Calculated properties

Formula & Space group & Case & Method & Result \\
\hline
V$_{2}$Pt$_{3}$Zn & P4/mmm, no. 123 & -0.75% strain applied along the [001] axis & DFT (r2SCAN) & lowest zone-center optical phonon frequency (negative if imaginary) 67.33 cm^-1 \\
ε-Ti$_{2}$N & - & -0.75% strain applied along the [110] axis & DFT (r2SCAN) & lowest zone-center optical phonon frequency (negative if imaginary) 79.53 cm^-1 \\
MgTl$_{2}$S$_{4}$ & R-3m, no. 166 & using the MgTl$_{2}$Se$_{4}$ cell parameters & rVV10 & lowest zone-center optical phonon frequency (negative if imaginary) 18.52 cm^-1 \\
MgPbSSe & P4/mmm, no. 123 & using the MgCdSSe cell parameters & DFT (r2SCAN) & lowest zone-center optical phonon frequency (negative if imaginary) 76.42 cm^-1 \\
NaIn$_{2}$ClBr$_{2}$ & I4/mmm, no. 139 & - & hybrid DFT (HSE06) & lowest zone-center optical phonon frequency (negative if imaginary) -68.82 cm^-1 \\
ZrCu2Ni2Ga & Imm2 & +0.5% biaxial strain in the (001) plane & PET-OMat-S (machine-learned potential) & lowest zone-center optical phonon frequency (negative if imaginary) 55.01 cm^-1 \\
Ba$_{2}$Ag$_{8}$ZnHg & P-6m2, no. 187 & - & DFT (PBEsol) & lowest zone-center optical phonon frequency (negative if imaginary) 43.19 cm^-1 \\
YRu$_{2}$Zn$_{2}$C & P4/mmm, no. 123 & - & hybrid DFT (HSE06) & lowest zone-center optical phonon frequency (negative if imaginary) 111.3 cm^-1 \\
ZrNi2Cd3 & P6/mmm & - & PET-OMat-S (machine-learned potential) & lowest zone-center optical phonon frequency (negative if imaginary) -55.37 cm^-1 \\
In$_{2}$Ga$_{2}$N$_{3}$Sb & R3m, no. 160 & at p = 8 GPa & DFT (r2SCAN) & lowest zone-center optical phonon frequency (negative if imaginary) 24.73 cm^-1 \\
LuNbO$_{4}$ & Cmcm, no. 63 & - & r²SCAN+D3(BJ) & lowest zone-center optical phonon frequency (negative if imaginary) 88.47 cm^-1; average ε$_{∞}$ 3.584; long-wavelength index of refraction (isotropic average) 1.893 \\
Ru$_{2}$Ni$_{3}$Ag & P4/mmm, no. 123 & - & PET-OMat-S (machine-learned potential) & lowest zone-center optical phonon frequency (negative if imaginary) 82.19 cm^-1 \\